DFT results

Crystal & Space group & Theory & Result \\
\hline
Cd2HgS2Se & I-4m2 & GLLB-SC & hole mass (harmonic mean over directions) 0.233 m_e \\
Nb$_{2}$CN & P-6m2, #187 & DFT (PBEsol) & volume 10.7 Å³/atom \\